Calculations on the product complex of the gas-phase protolysis RuHCl3 + H2 → RuH2Cl2 + HCl (singlet) with ωB97X-D3(BJ) yield a r_H–Cl (bond formed during the reaction) of 1.31 Å and a H-Cl Mayer bond order (bond formed by the reaction) of 0.87. With ωB97X-D3(BJ), we obtain for the transition state of the gas-phase protolysis WOCl4 + CH3C(O)OH → WO(CH3C(O)O)Cl3 + HCl (singlet path) a r(H–Cl) for the bond being formed of 1.29 Å and a Mayer bond order between the bond-forming H and Cl atoms of 0.95. With ωB97X-D3(BJ), we obtain for the gas-phase reaction MoH₂(O)Cl₂ + H₂ → MoH₃(O)Cl + HCl a length of the newly formed H–Cl bond in the second product of 1.28 Å and a H–Cl Mayer bond order in the second product (new bond) of 0.99.